First-principles data

- Mn$_{2}$FeNi$_{2}$CoAl$_{2}$ (space group P$\bar{4}$m2, tetragonal), same cell size and shape as Mn$_{2}$FeIr$_{2}$CoAl$_{2}$: PBEsol elastic constant C13 105.3 GPa, elastic constant C33 195.1 GPa, elastic constant C44 117.0 GPa, largest spin moment on one atom 3.043 μB, Poisson's ratio (Hill average) 0.254, longitudinal speed of sound in a polycrystal 6.019 km/s
- RbBrCl$_{2}$ (space group R$\bar{3}$m, rhombohedral): PBEsol elastic constant C13 5.40 GPa, elastic constant C33 33.92 GPa, elastic constant C44 6.02 GPa, Poisson's ratio (Hill average) 0.301, longitudinal speed of sound in a polycrystal 2.566 km/s, transverse speed of sound in a polycrystal 1.370 km/s
- CoPt5Zn4 (space group P4/mmm): rVV10 elastic constant C13 145.8 GPa, elastic constant C33 211.7 GPa, elastic constant C44 74.48 GPa, largest spin moment on one atom 2.000 μB, magnetocrystalline anisotropy (positive for an easy axis) -0.174 meV/atom, magnetocrystalline anisotropy per volume (positive for an easy axis) -1.894 MJ/m³
- HfTiNbSn (space group P4mm, tetragonal): HSE06 elastic constant C13 95.55 GPa, elastic constant C33 203.1 GPa, elastic constant C44 79.02 GPa, Poisson's ratio (Hill average) 0.308, longitudinal speed of sound in a polycrystal 4.733 km/s, transverse speed of sound in a polycrystal 2.495 km/s
- Ti2Au2AlTl (space group P-4m2): r2SCAN elastic constant C13 97.93 GPa, elastic constant C33 166.0 GPa, elastic constant C44 57.44 GPa, Poisson's ratio (Hill average) 0.326, longitudinal speed of sound in a polycrystal 4.296 km/s, transverse speed of sound in a polycrystal 2.184 km/s
- NiCo$_{6}$Ge (space group P$\bar{6}$m2, hexagonal): LDA elastic constant C13 157.1 GPa, elastic constant C33 442.1 GPa, elastic constant C44 85.41 GPa, largest spin moment on one atom 1.351 μB, magnetocrystalline anisotropy (positive for an easy axis) -0.001 meV/atom, magnetocrystalline anisotropy per volume (positive for an easy axis) -0.019 MJ/m³
- Fe$_{6}$BGe$_{2}$ (space group P$\bar{6}$2m, hexagonal): PBEsol elastic constant C13 148.4 GPa, elastic constant C33 246.6 GPa, elastic constant C44 124.8 GPa, largest spin moment on one atom 2.272 μB, Poisson's ratio (Hill average) 0.306, longitudinal speed of sound in a polycrystal 6.204 km/s
- BaGe$_{3}$O$_{4}$ (space group P$\bar{6}$2c, hexagonal): PBEsol elastic constant C13 21.94 GPa, elastic constant C33 171.9 GPa, elastic constant C44 39.71 GPa, Poisson's ratio (Hill average) 0.292
- anti-CdI2-type Ta$_{2}$C: HSE06 elastic constant C13 146.1 GPa, elastic constant C33 546.0 GPa, elastic constant C44 136.1 GPa, Poisson's ratio (Hill average) 0.272, longitudinal speed of sound in a polycrystal 5.637 km/s, transverse speed of sound in a polycrystal 3.156 km/s
- Mg$_{2}$HfPb (space group P4/mmm, tetragonal): HSE06 elastic constant C13 36.11 GPa, elastic constant C33 110.5 GPa, elastic constant C44 48.02 GPa, Poisson's ratio (Hill average) 0.234, longitudinal speed of sound in a polycrystal 3.909 km/s, transverse speed of sound in a polycrystal 2.302 km/s
- ordered Mg$_{0.5}$Cd$_{0.5}$S (space group P$\bar{4}$m2, tetragonal): PBEsol elastic constant C13 53.41 GPa, elastic constant C33 69.44 GPa, elastic constant C44 26.85 GPa, Poisson's ratio (Hill average) 0.366, longitudinal speed of sound in a polycrystal 4.859 km/s, transverse speed of sound in a polycrystal 2.236 km/s
- Ba$_{5}$Bi$_{2}$OSe (space group P4/mmm, tetragonal), same cell size and shape as Ba$_{5}$Bi$_{2}$OTe: PBEsol elastic constant C13 16.39 GPa, elastic constant C33 54.77 GPa, elastic constant C44 16.80 GPa, Poisson's ratio (Hill average) 0.240, longitudinal speed of sound in a polycrystal 3.118 km/s, transverse speed of sound in a polycrystal 1.824 km/s